First-principles data

Calculations on a homonuclear pair of neutral cobalt atoms in isolation (lowest electronic state found, unrestricted calculation) with scalar-relativistic LDA (remark: unlike r2SCAN's) yield a net number of unpaired electrons at 0.6 Å of 2, a net number of unpaired electrons at 1.4 Å of 2, a net number of unpaired electrons at 1.8 Å of 4 and a net number of unpaired electrons at 2 Å of 4.
Calculations on an isolated pair of neutral Ca and Re atoms (lowest electronic state found, spin-unrestricted) with scalar-relativistic r2SCAN yield a net number of unpaired electrons at 1.3 Å of 1, a net number of unpaired electrons at 1.4 Å of 1, a net number of unpaired electrons at 1.5 Å of 1, a net number of unpaired electrons at 1.6 Å of 1, a net number of unpaired electrons at 1.8 Å of 3 and a net number of unpaired electrons at 2 Å of 3.